{"compound": "scandium indium selenide ScInSe2", "space_group": "R-3m, no. 166", "system": "carriers: both", "method": "hybrid DFT (HSE06)", "smallest HSE06-calculated vertical energy distance from the hole band to the next band near the VB edge [eV]": 1.58, "electron–hole directional contrast (HSE06)": 2.9, "average effective mass of the heavier carrier (HSE06) [m0]": 0.88}
{"compound": "LiSbSe2", "space_group": "Fd-3m", "system": "carriers: both", "method": "hybrid DFT (HSE06)", "smallest HSE06-calculated vertical energy distance from the hole band to the next band near the VB edge [eV]": 0.23, "HSE06 max(m_e*, m_h*) over all directions [m0]": 0.75}